| compound | space group | case | method | surface energy [J/m²] |
|---|---|---|---|---|
| Mg₃La₂Pd₂ intermetallic | No. 12 | (100) slab, 9.6 Å film | MACE-MPA-0 (machine-learned potential) | 0.92 |
| Ag2Cu3 | P4/mmm | (100) surface, 4.2 Å film | MEAM (force field) | 1.15 |